Simulation summary

monoclinic (P21/c) HfO2 with Ba on 6.25% of the cation sites and compensating vacancies on 3.12% of the O sites, clamped to the polar phase's (111) plane at -2% biaxial strain, in its own lowest orientation, one quasi-random Hf30Ba2O62 cell
functional: r²SCAN+rVV10
remark: the monoclinic phase is strongly distorted
effective coordination number of Ba: 6.5
mean bond length of Ba: 2.590 Å
effective coordination number of Hf: 6.3
mean bond length of Hf: 2.105 Å
effective coordination number of O: 3.1
mean bond length of O: 2.110 Å

monoclinic P21/c ZrO2 co-doped with Ba (3.12%) and Mo (3.12%) on the cation sublattice, stress-free, one quasi-random Zr30BaMoO64 cell
functional: r²SCAN+rVV10
effective coordination number of Ba: 6.6
mean bond length of Ba: 2.485 Å
effective coordination number of Zr: 6.7
mean bond length of Zr: 2.143 Å
effective coordination number of Mo: 5.9
mean bond length of Mo: 1.960 Å

Ba:ZrO2 in the antipolar Pbca phase, 6.25 cation% Ba, with compensating V_O on 3.12% of O sites, clamped to the polar phase's (111) plane at +2% biaxial strain, in its own lowest orientation, one quasi-random Zr30Ba2O62 cell
functional: r²SCAN+rVV10
effective coordination number of Ba: 7.4
mean bond length of Ba: 2.659 Å
effective coordination number of Zr: 6.4
mean bond length of Zr: 2.151 Å
effective coordination number of O: 3.2
mean bond length of O: 2.152 Å

polar orthorhombic (Pca21) Hf0.5Zr0.5O2 with Ba on 3.12% of the cation sites and compensating vacancies on 1.56% of the O sites, clamped to the polar phase's (001) plane at -2% biaxial strain, in its own lowest orientation, one quasi-random Zr16Hf15BaO63 cell
functional: r²SCAN+rVV10
effective coordination number of Ba: 6.8
mean bond length of Ba: 2.598 Å
effective coordination number of Hf: 6.6
mean bond length of Hf: 2.128 Å
effective coordination number of Zr: 6.6
mean bond length of Zr: 2.142 Å

monoclinic (P21/c) Hf0.5Zr0.5O2 with Ba on 6.25% of the cation sites and Nb on 12.5% of the cation sites, stress-free, one quasi-random Hf13Zr13Nb4Ba2O64 cell
functional: r²SCAN+rVV10
remark: the monoclinic phase is strongly distorted
effective coordination number of Ba: 7.2
mean bond length of Ba: 2.529 Å
effective coordination number of O: 3.0
mean bond length of O: 2.110 Å

perovskite-type BaTiO3 in which bismuth replaces 2 of the barium atoms and scandium replaces 2 of the titanium atoms in 8 formula units, one quasi-random cell, stress-free, space group Cm
functional: r²SCAN+rVV10
remark: not checked against measurements
effective coordination number of Ba: 11.6
largest displacement of Ba from its ideal site: 0.17 Å
mean bond length of Ti: 1.921 Å
shortest bond of Ti: 1.781 Å
effective coordination number of Ti: 4.8
largest displacement of Ti from its ideal site: 0.27 Å